Simulation summary

## Na2ZnSiSe4 [I-42m]
r2SCAN+rVV10 results
bulk modulus: 34 GPa

## ScAu3 [I4/mmm]
DFT-r2SCAN results
bulk modulus: 136 GPa

## monoclinic Ca<sub>2</sub>WTeO<sub>8</sub> [P2/c]
DFT-r2SCAN results
bulk modulus: 97 GPa

## orthorhombic LaRuSi<sub>2</sub> [Cmcm]
DFT-r2SCAN results
bulk modulus: 117 GPa

## monoclinic Ni<sub>16</sub>Ge<sub>15</sub>Bi [Pm]
DFT-r2SCAN results
bulk modulus: 140 GPa

## tetragonal Sc<sub>2</sub>InGe<sub>2</sub> [P4/mbm]
DFT-r2SCAN results
bulk modulus: 79 GPa

## tetragonal Pt<sub>3</sub>AgSn<sub>6</sub> [I4/mmm]
DFT-r2SCAN results
bulk modulus: 100 GPa

## monoclinic Li<sub>9</sub>MgIrPd<sub>7</sub>In<sub>6</sub> [P2]
r2SCAN+rVV10 results
bulk modulus: 88 GPa

## orthorhombic Ra<sub>4</sub>TiO<sub>6</sub> [Amm2]
DFT-r2SCAN results
bulk modulus: 73 GPa

## PbLa2S4 [I-42d]
DFT-r2SCAN results
bulk modulus: 68 GPa

## rhombohedral MgGe(SO<sub>4</sub>)<sub>3</sub> [R3c]
DFT-r2SCAN results
bulk modulus: 77 GPa

## orthorhombic Ca<sub>5</sub>In<sub>2</sub>Sb<sub>6</sub> [Pbam]
r2SCAN+rVV10 results
bulk modulus: 41 GPa
experimental value: bulk modulus 38.2 GPa (speed of sound)

## monoclinic YPaO<sub>4</sub> [C2/m]
DFT-r2SCAN results
bulk modulus: 204 GPa

## orthorhombic Li<sub>4</sub>Ta<sub>3</sub>W<sub>4</sub>Re<sub>3</sub>N<sub>16</sub> [Amm2]
DFT-PBEsol results
bulk modulus: 265 GPa

## orthorhombic Ti<sub>8</sub>Mo<sub>9</sub>Al<sub>47</sub> [Pmmm]
DFT-r2SCAN results
bulk modulus: 135 GPa

## BaNd2S4 [Pnma]
r2SCAN+rVV10 results
bulk modulus: 46 GPa

## triclinic MgNi<sub>8</sub>Zn<sub>11</sub>Ge<sub>4</sub> [P1]
r2SCAN+rVV10 results
bulk modulus: 138 GPa

## monoclinic Ba<sub>3</sub>Sn<sub>2</sub>As<sub>4</sub> [P2<sub>1</sub>/c]
r2SCAN+rVV10 results
bulk modulus: 40 GPa

## triclinic (NH<sub>4</sub>)<sub>4</sub>Rb<sub>4</sub>NaCd<sub>6</sub>InF<sub>24</sub> [P-1]
r2SCAN+rVV10 results
bulk modulus: 60 GPa

## trigonal Sc<sub>2</sub>CI<sub>2</sub> [P-3m1]
r2SCAN+rVV10 results
bulk modulus: 44 GPa

## rhombohedral Na<sub>2</sub>Sc<sub>5</sub>S<sub>6</sub> [R-3m]
r2SCAN+rVV10 results
bulk modulus: 55 GPa

## tetragonal Mg<sub>2</sub>Pt<sub>2</sub>SbTe [P-4m2]
DFT-r2SCAN results
bulk modulus: 101 GPa

## hexagonal RaTiO<sub>3</sub> [P6<sub>3</sub>/mmc]
r2SCAN+rVV10 results
bulk modulus: 155 GPa

## Ba2VReO8 [I-4]
DFT-r2SCAN results
bulk modulus: 67 GPa

## monoclinic Ta<sub>2</sub>SiTe<sub>4</sub> [P2<sub>1</sub>/c]
r2SCAN+rVV10 results
bulk modulus: 41 GPa

## LaNb4S8 [P63/mmc]
DFT-r2SCAN results
bulk modulus: 72 GPa

## tetragonal NbNiPt<sub>2</sub> [I4/mmm]
r2SCAN+rVV10 results
bulk modulus: 272 GPa

## LiCuCdSiSe4 [Pc]
r2SCAN+rVV10 results
bulk modulus: 50 GPa

## orthorhombic HfTiSi<sub>3</sub>Se [Cmcm]
DFT-r2SCAN results
bulk modulus: 63 GPa

## hexagonal ReOs<sub>3</sub> [P6<sub>3</sub>/mmc]
DFT-PBEsol results
bulk modulus: 428 GPa

## In4TeSe5 [Imma]
r2SCAN+rVV10 results
bulk modulus: 48 GPa

## NdNi2Si2 [I4/mmm]
DFT-r2SCAN results
bulk modulus: 136 GPa